Task: estimate the HSE06 ΔSCF on r²SCAN+rVV10 geometries result for a surface In atom (bonded to 5 O; 1.5 Å below the adsorbate-free surface's top heavy atom) beside the adsorbed product of the step O-H* + Ta(NMe2)5 → O-Ta(NMe2)4* + HNMe2 on hydroxylated bixbyite In₂O₃(111) surface with 3.4 bridging OH groups per nm² (coverage 0.56 per nm²) (remark: its lab check passed, but had no case like this; its calibration, in a metal, may not carry over; the product may have lower forms).
Answer: In 3d5/2 core-level binding energy (CLBE, from the surface's pre-adsorption vacuum level, aligned to one measured peak) 448.71 eV

Task: estimate the PBEsol ΔSCF on r²SCAN+rVV10 geometries result for a surface In atom (bonded to 3 P, and to I of the adsorbate; 0.2 Å below the adsorbate-free surface's top heavy atom; one of 2 alike) beside reacted SiH2I2 (split into H2ISi (on In and P) and I (on In)) on bare InP(110) (coverage 0.68 per nm²) (remark: its lab check passed, but had no case like this; its calibration, in a metal, may not carry over; other products may be lower).
Answer: In 3d5/2 core-level binding energy (CLBE, from the surface's pre-adsorption vacuum level, aligned to one measured peak) 449.25 eV